Simulation summary

| formula | symmetry | system | theory | remark | result |
|---|---|---|---|---|---|
| p(2×2) asymmetric-dimer reconstruction of clean Ge(100) | - | surface Ge atom (bonded to H and 3 Ge; 0.4 Å below the adsorbate-free surface's top heavy atom) beside the adsorbed product of the step N2H4 → NHNH2* + H* (N2H4 dissociates at a bond to H), coverage 0.78 per nm² | r2SCAN on r2SCAN+rVV10 geometries | the product may have lower forms | Bader charge on Ge in the ground state 0.24 e; Bader charge on Ge in the core-hole state, including the charge of the hole -0.02 e |
| trinickel silicide | Pm-3m, cubic | Ge diffusion by exchange with a vacancy, starting from Ge on Ni's site and a vacancy of Ni, whose lowest pair has Ge moved to Si's site | r2SCAN | - | QTAIM (Bader) net atomic charge of Ge at the saddle point 0.16 e; μ(Ge) at the transition state 0 Bohr magnetons; relaxation volume at the saddle point 2.8 Å^3; closest Ge-Ni contact in the saddle-point configuration 2.37 Å; closest Ge-Si contact in the saddle-point configuration 2.64 Å |
| wurtzite gallium(III) nitride | P63mc, hexagonal | Al_{Ga}-Ge_{Ga} pair, charge +1, atom: Ge with 4 N at 1.88 to 1.89 Å, part of the defect | r2SCAN | - | ground-state Bader charge of Ge 2.02 e |
| an extra Ge atom in amorphous W4N | - | relaxed from the largest voids, mean over sites | r2SCAN | a learned potential made the glass | q_Bader(Ge) at the energy minimum -0.35 e; Bader volume of Ge at its equilibrium site 14.5 Å^3; local magnetic moment of Ge in the relaxed position 0 Bohr magnetons; nearest-neighbour distance from Ge at its equilibrium position 2.38 Å |
| wurtzite aluminium nitride | P63mc, hexagonal | Ca_{Al}-Ge_{Al} pair, charge 0, atom: Ge with 4 N at 1.81 to 1.89 Å, part of the defect | r2SCAN | - | ground-state Bader charge of Ge 2.03 e |
| interstitial Ge in amorphous La2O3 | - | charge +2, mean over cells | r2SCAN | a learned potential made the glass | QTAIM charge of Ge at the start of migration 1.19 e; M_tot (initial state of migration) 0.0 Bohr magnetons; distance between Ge and the closest neighboring atom in the initial configuration for migration 1.86 Å; elastic strain energy of the glass network at the start of migration 1.68 eV |
| niobium subnitride | P-31m, trigonal | Ge_{Nb} defect | r2SCAN | - | q_Bader(Ge) -0.25 e; magnetic moment on the Ge atom 0 Bohr magnetons; relaxation volume 0.8 Å^3; shortest Ge-N interatomic distance 2.21 Å; shortest Ge-Nb interatomic distance 2.82 Å |
| alpha-aluminium oxide | - | Ge_{Al}-Mg_{Al} pair, charge 0, atom: Ge with 6 O at 1.88 to 1.92 Å, part of the defect | r2SCAN | - | ground-state Bader charge of Ge 2.53 e |
| ruthenium monoaluminide | Pm-3m, cubic | Ge diffusion by exchange with a vacancy, starting from Ge on Ru's site and a vacancy of Ru, whose lowest pair has Ge moved to Al's site | r2SCAN | - | QTAIM (Bader) net atomic charge of Ge at the saddle point 0.07 e; μ(Ge) at the transition state 0 Bohr magnetons; relaxation volume at the saddle point 6.4 Å^3; closest Ge-Ru contact in the saddle-point configuration 2.36 Å; closest Ge-Al contact in the saddle-point configuration 2.77 Å |